Compound  Symmetry  Case  Theory  Remark  Result
ordered In₀.₂Ga₀.₈P  R3m, #160  (112̄0) face, 5.9 Å film  HSE06  -  calculated band gap Eg 1.1 eV
Cd₃PI₃  Pm, #6  P-site Si, 1 in 4  HSE06  -  calculated widest band gap in the vicinity of the Fermi level 0.853 eV; calculated highest occupied to lowest unoccupied eigenvalue gap 0.590 eV; total magnetic moment per cell 1 Bohr magnetons; largest local spin magnetic moment μ_spin 0.254 Bohr magnetons
Ca₂Ag  P6̄2m, #189  (101̄0) face, 7.1 Å film  PBEsol  -  surface energy γ 0.6 J m⁻²
ordered SnS₀.₅SeTe₀.₅  C2/m, #12  Te-site Sb, 1 in 4  r2SCAN  -  cell parameter a 13.01 Å; lattice parameter b 7.848 Å; c 7.750 Å; average bond length at the dopant site (3 nearest neighbors) 2.898 Å; relative change in volume per atom -0.124 %
Pd6Ge2S  P-62m  (10-10) surface, 17.9 Å film  r²SCAN+SOC  -  density of states N(E) averaged over approximately EF ± 0.2 eV 0.408 states/eV per atom
Zr6MnIn2  P-62m  neutral Zr interstitial, 27-atom cell  PBEsol  -  density of states N(E) averaged over approximately EF ± 0.4 eV 1.006 states/eV per atom
Pd₄S  P4̄2₁c, #114  -  rSCAN  -  calculated band gap Eg 0.0 eV
Ti₅WMn₄  P4/mmm, #123  (110) face, 6.3 Å film  PBEsol  -  magnetic moment per atom 0.4 Bohr magnetons per atom
Au3AgCu2  P4/mmm  (101) surface, 10.9 Å film  r2SCAN  -  surface energy γ 1.2 J m⁻²
ordered Hg₀.₆Mg₀.₄S₀.₈Se₀.₂  Imm2, #44  -  r2SCAN  -  density of states N(E) averaged over approximately EF ± 0.4 eV 0.228 states/eV per atom
Zr₂TiS₆  C2/m, #12  -  r²SCAN+D3(BJ)  -  mh* (harmonic average over directions) 0.723 m_e
Hf₂Ti₂CrN₄  Cm, #8  -  HSE03  -  density of states N(E) averaged over approximately EF ± 0.4 eV 0.338 states/eV per atom; spin polarization P close to the Fermi level -16.47 %; largest local spin magnetic moment μ_spin 2.561 Bohr magnetons
Zr4Ta2C5  C2/m  N substituting for C (site 2 of 3), 1 in 15  HSEsol  -  density of states N(E) averaged over approximately EF ± 0.4 eV 0.234 states/eV per atom
C  Fd3̄m, #227  substitutional Be, 1 in 54  mBJ  doubtful  total magnetic moment per cell 2 Bohr magnetons
ZrZn₃  P6₃/mmc, #194  Zr-site Nb, 1 in 6  r2SCAN  -  cell parameter a 5.803 Å; c 4.330 Å; average bond length at the dopant site (12 nearest neighbors) 2.805 Å; relative change in volume per atom -1.390 %
Cu₇BiO₁₂  Im3̄, #204  -  r²SCAN+D3(BJ)  -  density of states N(E) averaged over approximately EF ± 0.4 eV 0.366 states/eV per atom
ScHf₂N₃  P3̄m1, #164  -  OFR2  doubtful: it includes the strain energy of another functional's geometry  E_f -2.1 eV/atom
Ga3PAs2  C2221  neutral As-on-Ga antisite (next to 2 As and 2 P), 24-atom cell  mBEEF  -  calculated highest occupied to lowest unoccupied eigenvalue gap 0.039 eV
ZrTiSeTe3  Pm  Al substituting for Ti, 1 in 4  r²SCAN+D3(BJ)  -  cell parameter a 6.565 Å; lattice parameter b 3.830 Å; c 6.664 Å; average bond length at the dopant site (6 nearest neighbors) 2.731 Å; relative change in volume per atom 0.476 %
CrNi₄  I4/m, #87  (101) face, 8.7 Å film  r²SCAN+rVV10  -  work function φ 4.8 eV
Po₂Bi₂S  R3̄m, #166  two-dimensional structure, 1 layer  LDA  -  VBM depth below vacuum 5.0 eV
Hf4ZrSe6Te4  P3m1  As substituting for Te (site 2 of 4), 1 in 12  SCAN+rVV10  -  density of states N(E) averaged over approximately EF ± 0.4 eV 0.192 states/eV per atom
B2 PdCu  Pm-3m  Mg substituting for Pd, 12.5% Mg  PBEsol  -  density of states N(E) averaged over approximately EF ± 0.4 eV 0.399 states/eV per atom
Y2IrGa3  P63/mmc  (10-10) surface, 14.1 Å film  r2SCAN  -  average nearest-neighbor distance 2.768 Å; height difference between the highest and lowest nuclei in the film 12.91 Å; shortest nearest-neighbor distance 2.600 Å